[TASK] V_O with added H near the a-HfO2/a-SiO2 interface, at a depth of 1.2 Å in amorphous HfO2 from interface 1 (remark: one site in one model; shallow levels aren't counted; the passivant doesn't stay bonded at the defect; includes a wider rearrangement of the stack; its rebonding leaves an atom further out short of a bond; its depth differs with its charge): equilibrium charge state for EF = E_VBM of a-HfO2 = 3 e, defect charge state with the Fermi level at the conduction band edge of amorphous HfO2 = -1 e
[HSE06] V_O near the a-HfO2/a-Al2O3 interface, at a depth of 1.9 Å in amorphous Al2O3 from interface 2, with 3 Al and 1 Hf nearest neighbors (remark: one site in one model; shallow levels aren't counted; a nearby site is lower; a lower state of another sort isn't counted; a lower structure may be missing): equilibrium charge state for EF = E_VBM of a-HfO2 = 2 e, defect charge state with the Fermi level at the conduction band edge of amorphous HfO2 = 0.00 e